DFT results

HSE06 run on single oxygen vacancy co-decorated with H and F near the amorphous HfO2/amorphous SiO2 heterointerface, z = 1.2 Å into amorphous HfO2, with z = 0 at interface 1 (remark: one site in one model; not checked against measurements) finished: binding energy of H and F relative to the free atoms (positive = bound), charge +1 in initial and final configurations = 7.34 eV, binding energy of H and F relative to the free atoms (positive = bound), charge 0 in initial and final configurations = 9.05 eV, Eb relative to isolated H and F atoms, one each (Eb > 0 if bound), EF at the conduction band minimum of a-HfO2 = 9.05 eV
HSE06 run on an O vacancy with added H and F near the interface of amorphous Al2O3 on amorphous SiO2, 1.2 Å into the amorphous Al2O3 from interface 1 (remark: one site in one model; includes a wider rearrangement of the stack; not checked against measurements) finished: binding energy of H and F relative to the free atoms (positive = bound), charge 0 in initial and final configurations = 10.17 eV, Eb relative to isolated H and F atoms, one each (Eb > 0 if bound), EF at the conduction band minimum of a-Al2O3 = 10.17 eV
HSE06 run on an O vacancy with added H and F near the interface of amorphous HfO2 on amorphous InGaZnO4, 5.7 Å into the amorphous HfO2 from interface 1 (remark: one site in one model; a lower structure may be missing; not checked against measurements) finished: binding energy of H and F relative to the free atoms (positive = bound), charge +2 in initial and final configurations = 7.66 eV, ΔEb (positive if bound) vs. free H and F atoms, EF = Ev of amorphous InGaZnO4 = 7.66 eV, binding energy w.r.t. gas-phase H and F atoms, one of each (positive when bound), mid-gap Fermi level of a-InGaZnO4 = 7.66 eV, Eb relative to isolated H and F atoms, one each (Eb > 0 if bound), EF at the conduction band minimum of a-InGaZnO4 = 7.66 eV
HISS run on an O vacancy with added H and F near the interface of amorphous Al2O3 on amorphous InGaZnO4, 5.1 Å into the amorphous Al2O3 from interface 1 (remark: one site in one model; a nearby site is lower; a lower state of another sort isn't counted; a lower structure may be missing; not checked against measurements) finished: binding energy of H and F relative to the free atoms (positive = bound), charge +2 in initial and final configurations = 9.13 eV, ΔEb (positive if bound) vs. free H and F atoms, EF = Ev of amorphous InGaZnO4 = 9.13 eV, binding energy w.r.t. gas-phase H and F atoms, one of each (positive when bound), mid-gap Fermi level of a-InGaZnO4 = 9.13 eV, Eb relative to isolated H and F atoms, one each (Eb > 0 if bound), EF at the conduction band minimum of a-InGaZnO4 = 9.13 eV